DFT results

Crystal & Space group & Case & Functional & Remark & Result \\
\hline
Ti3MoCo2 & - & (101) film, about 9 Å thick ({310} on the underlying cubic axes), with Ru for the outermost Co & PBEsol+DMFT & - & highest long-lived on-site d-electron moment in the paramagnetic (PM) phase 0.328 μ_B; maximum instantaneous local moment of a d shell 1.777 μ_B; quasiparticle mass renormalisation 1.281 \\
rock-salt NbC & Fm$\bar{3}$m & Ag at the Nb position, 1/16 substitution & r2SCAN meta-GGA & - & electronic density of states near the Fermi level (within about 0.4 eV) 0.398 states/eV per atom \\
Nb$_2$AlC MAX phase & P6$_3$/mmc & Pd at the Al position, 1/8 substitution & HSE06 hybrid DFT & doubtful & substitutional energy 0.72 eV \\
Ag$_2$ZnAlF$_7$ & Imma & Cd at the Ag position (8-fold site), 1/8 substitution & r2SCAN meta-GGA & - & cell length a 7.178 Å; unit cell dimension b 10.19 Å; unit-cell parameter c 7.608 Å; mean dopant–neighbour distance over the 8 closest atoms 2.468 Å; ΔV$_{atom}$/V$_{atom}$ 0.296 % \\
MoPtNi$_2$ & I$\bar{4}$m2 & - & EAM (force field) & without LO-TO splitting & highest optical phonon frequency at Γ 254 cm⁻¹ \\
Mg$_6$Sn$_5$Bi (001) surface & Immm & film thickness 21.7 Å & r2SCAN+D3(BJ) & - & surface energy per unit area 0.67 J/m^2 \\
Bi$_4$Te$_2$S & C2/m & - & GFN1-xTB (tight binding) & doubtful: it relaxed to a cell whose proportions differ from the given one's by over 8% & volume per atom 28.9 Å^3/atom \\
Mn$_2$Ni$_4$Zn$_3$ (001) surface & C2/m & film thickness 7.4 Å & HSE06 hybrid DFT & doubtful: it includes the strain energy of another functional's geometry & surface energy per unit area 1.50 J/m^2 \\
Zr$_3$TiRh$_4$ & P4/mmm & Ta at the Zr position (12-fold site), 1/12 substitution & HSE06 hybrid DFT & doubtful & substitutional energy 0.62 eV \\
Ni7AgB4 & Imma & middle pair & CHGNet 0.3.0 (machine-learned potential) & - & binding energy E$_b$ of the defect pair (negative for attraction) 0.064 eV \\
Sc$_2$HfCu (110) surface & P4/mmm & film thickness 6.7 Å & r2SCAN+SOC & - & electron work function 3.30 eV \\
Ca$_2$Cu$_4$PtGe$_3$ & C222 & As at the Ge position (4-fold site), 1/9 substitution & HSE06 hybrid DFT & - & substitutional energy -0.29 eV \\
Sr$_3$Ca$_4$Zn & P4/mmm & - & BEEF-vdW & doubtful: it includes the strain energy of another functional's geometry & ΔH$_f$ -0.04 eV/atom \\
Ga$_2$AlP$_3$ & Cm & - & DD-r2SCANH & - & theoretical widest band gap in the vicinity of the Fermi level 2.426 eV; theoretical E$_{gap}$ (HOMO-LUMO) 2.426 eV \\
Rh$_4$PdGa$_5$ & P4/mmm & - & DFT (PBEsol) & - & lowest optical-branch frequency at the BZ center (negative for an imaginary mode) 47.04 cm⁻¹ \\
FePt$_2$ (001) surface & I4$_1$/amd & film thickness 11.5 Å & HISS & - & theoretical band gap 0.00 eV \\
Ba$_3$BiAsS$_8$ & P3m1 & - & PET-OMat-S (machine-learned potential) & - & maximum phonon frequency at Γ (simulation cell) 417.1 cm⁻¹ \\
Y3Ag2In & P4/mmm & (110) surface, 10.2 Å film & r2SCAN meta-GGA & - & electronic density of states near the Fermi level (within about 0.2 eV) 0.798 states/eV per atom \\
Sc2CuGe2 & C2/m & (010) surface, 6.0 Å film & vdW-DF3-opt1 & doubtful: it includes the strain energy of another functional's geometry & surface energy per unit area 1.76 J/m^2 \\
InMnTiS$_3$ & Cmcm & - & DFT-LDA & not the ground state; doubtful & electronic density of states near the Fermi level (within about 0.4 eV) 0.466 states/eV per atom; degree of spin polarisation around E$_F$ -52.99 %; largest atomic spin magnetic moment 3.977 μ_B \\
La$_3$BiS$_2$ & P$\bar{3}$m1 & - & r2SCAN+SOC & - & electronic density of states near the Fermi level (within about 0.2 eV) 0.477 states/eV per atom \\
PdCrO$_4$ (010) surface & Cmmm & film thickness 9.5 Å & PET-OMat-S (machine-learned potential) & - & surface energy per unit area 1.04 J/m^2 \\
MoPtPd & Imm2 & - & r2SCAN-L & doubtful: it includes the strain energy of another functional's geometry & ΔH$_f$ -0.22 eV/atom \\
RbAmCO$_5$ & P6$_3$/mmc & neutral missing C atom, 48-atom simulation cell & PBEsol+SOC & doubtful & electronic density of states near the Fermi level (within about 0.4 eV) 0.400 states/eV per atom \\
NbSi & P2$_1$3 & neutral H interstitial, 32-atom supercell, Si-rich conditions & HSE06 hybrid DFT & doubtful: it includes the strain energy of another functional's geometry & formation energy E$_f$ -0.32 eV \\
Ti$_8$PdNi$_3$ & P4/mmm & neutral Pd-on-Ti antisite defect (site 2 of 4), 48-atom simulation cell & r2SCAN meta-GGA & - & electronic density of states near the Fermi level (within about 0.4 eV) 0.828 states/eV per atom; degree of spin polarisation around E$_F$ 0.44 %; total spin moment m$_s$ of the cell 3.413 μ_B; largest atomic spin magnetic moment 0.437 μ_B \\
MgMoO4 & C2/c & sheet, 1 layer & r2SCAN+D3(BJ) & - & ΔH$_f$ -2.41 eV/atom \\
B-Ta$_2$O$_5$ & C2/c & neutral missing O atom (site 3 of 3), 28-atom supercell, Ta-rich conditions & DFT (PBEsol) & - & formation energy E$_f$ 2.39 eV \\
Ga$_3$Al$_2$P$_5$ (100) surface & Imm2 & film thickness 5.8 Å & HSE06 hybrid DFT & - & surface energy per unit area 0.98 J/m^2 \\
Al$_6$P$_3$As$_2$Sb & Pm & Pb at the Al position (site 6 of 6), 1/12 substitution & r2SCAN+rVV10 & doubtful & total spin moment m$_s$ of the cell 0.334 μ_B; largest atomic spin magnetic moment 0.040 μ_B \\
BaMg$_2$Au$_2$ & I4/mmm & neutral missing Au atom, 25-atom cell, μ$_i$ = μ$_i$(pure element) & HSE06 hybrid DFT & doubtful: it includes the strain energy of another functional's geometry & formation energy E$_f$ 1.59 eV \\
Si$_5$GeSn$_4$ & C2 & Ga at the Si position (site 5 of 5), 1/15 substitution & r2SCAN+SOC & doubtful: it includes the strain energy of another functional's geometry & substitutional energy -0.07 eV \\